At the a dielectric-dependent hybrid + SOC level, β-Al0.5In0.25Ga1.25O3/β-AlIn0.5Ga0.5O3 on β-Ga2O3(010) (remark: this method failed a lab check: barrier for holes) shows a VBM of the first layer relative to the second layer of 0.160 eV.
According to r2SCAN+rVV10 with HSE06 band edges, a film of Co(0001) [P6₃/mmc] on SiO₂(101) [I4̄2d] (remark: this method failed a lab check: a barrier's change between two metals on one substrate) has an n-type SBH of 3.09 eV and a p-type SBH of 4.74 eV.